DFT results

Compound, Symmetry, System, Functional, Remark, Association energy (energy released on pairing) for (S_O–Va_Hf)′′′′ from S_O× + Va_Hf′′′′ [eV]
monoclinic HfO2, P21/c, S on O's site next to a vacancy of Hf, HSE06, S_O–v_Hf can rearrange into a lower defect; v_Hf(-4) may not be converged, 1.95